Simulation summary

When RuRhCo8 (space group No. 156) (uniaxially strained by -1% along [11-20]) is calculated with DFT (PBE), the mean lateral strain ε_lat is 0.281 %.
When Sr3Ru2SnO9 (space group No. 123) is calculated with MACE-MPA-0 (machine-learned potential), the K0 is 158 GPa.
We ran MACE-MPA-0 (machine-learned potential) on TiTa2NbN4 (space group No. 10) and found that its Hill shear modulus is 84.95 GPa, its Young's modulus (Voigt–Reuss–Hill average) is 232.8 GPa, its Voigt-Reuss-Hill Poisson ratio ν_VRH is 0.370, its longitudinal sound velocity vl (polycrystalline) is 6.122 km s⁻¹, its aggregate shear-wave velocity VS is 2.781 km s⁻¹ and its elastic-constant Debye temperature TD is 425.5 K.
We ran MACE-MPA-0+D3(BJ) (machine-learned potential) on Mo2S3Te (space group No. 187) (under biaxial strain of +2% in the (0001) plane, other dimensions fixed) and found that its energy difference ΔE with respect to the unstrained lattice is 12.52 meV atom⁻¹ and its ⟨σ∥⟩ (tension positive) is 4.923 GPa.